When orthorhombic AlNi2 (Pnma) is calculated with DFT (r2SCAN), the cell volume per atom is 11.2 Å³ per atom.

When monoclinic Pt4Mg7La3 (C2/m) is calculated with DFT (r2SCAN), the real part ε1 of the complex permittivity for 633 nm light is -9.4 and the imaginary part of the dielectric constant at a wavelength of 633 nm is 15.

We ran DFT (r2SCAN) on monoclinic In5Cu2La4 (P2/m) and found that its shortest Cu–Cu bond length is 2.64 Å, its closest Cu–In contact distance is 2.98 Å, its shortest In–In bond length is 3.03 Å and its closest La–Cu contact distance is 3.07 Å.

We ran hybrid DFT (HSE06) on rhombohedral NiCdLi2F6 (R3) and found that its calculated bandgap is 5.53 eV.

We ran DFT (r2SCAN) on Ca4Ag2Ga (R-3m) (remark: metallic, and in good metals electrons carry most of the heat) and found that its Pugh ratio (K/G) is 1.72, its compressional wave velocity is 3.90 km s⁻¹, its transverse sound velocity is 2.23 km s⁻¹, its Debye velocity is 2.48 km s⁻¹, its θ_Debye is 243 K and its minimal lattice thermal conductivity (k_min) is 0.50 W/mK.

We ran r2SCAN+rVV10 on monoclinic C2H4LiO5P (P21/c) and found that its E_above_hull is 110 meV/atom, its crystal binding energy relative to isolated atoms is 4.76 eV atom⁻¹ and its calculated density is 1.99 g/cm^3.

We ran DFT (r2SCAN) on BaAgIn6 (P4/mmm) and found that its C11 is 65.3 GPa, its C12 is 33.0 GPa, its C13 is 32.1 GPa, its C33 is 85.7 GPa, its C44 is 21.2 GPa and its C66 is 17.4 GPa.

We ran r2SCAN+rVV10 on tetragonal ZnGa2Te4 (zinc gallium telluride) (P-42m) and found that its electron mass m* in the basal (ab) plane is 0.33 m_e and its electron effective mass along the c axis is 0.23 m_e.

When hexagonal Rh6USi4 (P-6m2) is calculated with DFT (r2SCAN), the cell volume per atom is 14.5 Å³ per atom.

We ran DFT (r2SCAN) on orthorhombic Ga9Ni2Ba3 (Immm) and found that its lightness (L*) is 79, its CIE a* is 0.00, its CIELAB b* is 6 and its chroma C* is 6.

We ran DFT (r2SCAN) on trigonal GaPbNaF6 (P312) and found that its mean Bader basin volume V_Bader of Na is 7.8 Å3, its mean Bader basin volume V_Bader of Pb is 22.8 Å3, its mean Bader basin volume V_Bader of Ga is 6.5 Å3 and its mean Bader basin volume V_Bader of F is 15.8 Å3.

We ran DFT (r2SCAN) on cubic CuSc3O (Pm-3m) and found that its closest Sc–O contact distance is 2.16 Å and its closest Sc–Cu contact distance is 3.06 Å.

When hexagonal N2H8MnF6 (P63mc) is calculated with r2SCAN+U+rVV10, the E_f is -1.50 eV atom⁻¹.

We ran DFT (r2SCAN) on Bi2TiO5 (C2/c) and found that its E_above_hull is 62 meV/atom, its crystal binding energy relative to isolated atoms is 4.95 eV atom⁻¹, its calculated density is 7.00 g/cm^3 and its energy of formation including the spin-orbit interaction is -1.898 eV atom⁻¹.

When tetragonal K2PtCl4 (potassium tetrachloroplatinate) (P4/mmm) is calculated with r2SCAN+rVV10, the electron mass m* in the basal (ab) plane is 0.63 m_e and the electron effective mass along the c axis is 5.9 m_e.

When tetragonal Au3AgCu2 (P4/mmm) is calculated with DFT (r2SCAN), the unscreened Drude plasma energy is 8.47 eV, the minimum unscreened plasma energy over polarizations is 7.86 eV, the Q_LSP (−ε′/ε″) at 633 nm is 1.9, the solar absorptance αs (opaque) is 21 %, the daylight transmission at 10 nm thickness is 47 % and the width of the photon-energy range with hyperbolic dispersion is 0.00 eV.